Simulation summary

Formula, Space group, Case, Functional, Remark, Result
ZrTi5Ge3, "Amm2, orthorhombic", -, GGA-PBEsol, -, formation energy -0.64 eV/atom
Au2Zn2In, "P4/mbm, tetragonal", "Vac_In (q = 0), vs. pure elements, 30 atoms/cell", LDA, doubtful: it includes the strain energy of another functional's geometry, formation energy 1.07 eV
Ti4ZnN2, "Cmcm, orthorhombic", -, AM05, -, density of states within about 0.4 eV of the Fermi level 0.478 states/eV per atom
(11-20)-oriented TiBiSe2 surface, "P-6m2, hexagonal", t_film = 3.5 Å, GGA-PBEsol, -, work function 4.87 eV
MgSc5Ni6, "Immm, orthorhombic", -, HSE, -, computed band gap 0.00 eV
(10-10)-oriented Pt3B2 surface, "R-3c, rhombohedral", t_film = 5.1 Å, r²SCAN+SOC, -, work function 4.94 eV
Co2FeIn, "Immm, orthorhombic", -, GGA-PBEsol, -, computed band gap 0.00 eV
In3N2P, P1, "S substituting for N (site 2 of 4), 1 in 16", HSE, -, computed gap between filled and empty levels 0.000 eV
La2Y6AgAu3, "I4mm, tetragonal", -, GGA-PBEsol, -, formation energy -0.48 eV/atom
(10-10)-oriented Mo2Zn surface, "P-3m1, trigonal", t_film = 11.5 Å, r²SCAN, -, mean distance to the nearest neighbour 2.528 Å; distance between the film's outermost nuclei 9.774 Å; shortest distance between two atoms 2.401 Å
BaZrAs2O8, P-3, "Si substituting for As, 1 in 6", r²SCAN, -, computed widest gap near the Fermi level 4.744 eV; computed gap between filled and empty levels 0.000 eV
RhIn5, "I4/mcm, tetragonal", "Sn_In (10-fold site), 1-in-20 replacement", GGA-PBEsol, doubtful, density of states within about 0.4 eV of the Fermi level 0.388 states/eV per atom
Nb2VO6, "P4_2/mnm, tetragonal", "Ta_V, 1-in-4 replacement", HSE03, not the ground state, net spin moment of the cell 8 μB; largest spin moment on one atom 1.922 μB
SrCaIn2Al2TeSe7, P1, -, HSE, -, computed band gap 2.16 eV
Pd7ZnAs2Te2, "I4/mmm, tetragonal", -, HSE12, -, density of states within about 0.4 eV of the Fermi level 0.275 states/eV per atom
YSb4Te7, "P-3m1, trigonal", -, HSE06+D3(BJ), -, density of states within about 0.4 eV of the Fermi level 0.367 states/eV per atom
(100)-oriented La4CoBi2 surface, "I4/mmm, tetragonal", t_film = 7.4 Å, HSE, -, density of states within about 0.2 eV of the Fermi level 0.673 states/eV per atom
CoNiZnGe, F-43m, "(110) surface, 6.0 Å film", r²SCAN, -, largest spin moment on one atom 1.480 μB
VMoSiGe3, "Cm, monoclinic", -, BEEF-vdW, -, density of states within about 0.4 eV of the Fermi level 0.373 states/eV per atom; energy of mixing from VMoGe4 and VMoSi4 in the Cmme structure 26.09 meV/atom
CsKCl2F2, "I4mm, tetragonal", -, HSE, -, computed widest gap near the Fermi level 4.687 eV; computed gap between filled and empty levels 4.687 eV
Mg4Pt2PdAg, "R-3m, rhombohedral", "Pd_Mg (q = 0) (14-fold site), supercell of 32 atoms", GGA-PBEsol, -, density of states within about 0.4 eV of the Fermi level 0.321 states/eV per atom
LiNbO3-type zinc metatitanate, "R3c, rhombohedral", "Ta_Zn, 1-in-8 replacement", r²SCAN, -, net spin moment of the cell 3 μB; largest spin moment on one atom 0.476 μB
Ge6SnSe8, -, "As substituting for Se (site 4 of 4) in a sheet, 1 in 16", r²SCAN, -, electron affinity 4.90 eV
(100)-oriented V5Al3 surface, "I4/mmm, tetragonal", t_film = 3.7 Å, HISS, -, density of states within about 0.2 eV of the Fermi level 0.599 states/eV per atom